rev-vdW-DF2 gives Al(dmap)(CH3)2 adsorbed on Cu(111) (dmap: 1-dimethylamino-2-propoxide) a minimum bond length from adsorbed-species oxygen to surface copper of 2.16 Å, an internal Al-C bond length of the adsorbate of 1.97 Å, a r$_{max}$(C–C), adsorbate-internal bonds of 1.55 Å, an internal Al-O bond length of the adsorbate of 1.82 Å, an internal C-O bond length of the adsorbate of 1.44 Å and an internal Al-N bond length of the adsorbate of 2.06 Å.